Simulation summary

## GaAlSb2 (P-4m2, no. 115), interstitial H (H_i), in the growth that favours it most
r2SCAN+rVV10 with HSE06 band edges results
charge-state +1 formation energy (EF at the VB maximum): 1.51 eV
charge-state 0 formation energy (EF at the VB maximum): 2.27 eV
charge-state -1 formation energy (EF at the VB maximum): 2.34 eV